DFT results

molybdenum in No. 229, Cu_Mo + C_i defect complex, 108-site supercell, pair separation 3.52 Å, 2 common host neighbors, C coordinated by 6 Mo by DFT (r2SCAN) => change in relaxation volume upon pair formation 0.1 Å³, maximum host-atom displacement 0.39 angstrom, QTAIM atomic charge q(Cu) -0.38 e, d_min(Cu-Mo) 2.73 angstrom, off-center displacement of Cu 0.03 angstrom, QTAIM atomic charge q(C) -1.50 e
wurtzite zinc(II) oxide in No. 186, substitutional Li impurity at the Zn site (Li_Zn), charge -1, C3v symmetry, local vibrational mode: the 2nd highest of 2, in a phonon gap by HSE06 at r2SCAN's lattice (remark: its lab check passed, but had no case like this) => harmonic frequency 350 1/cm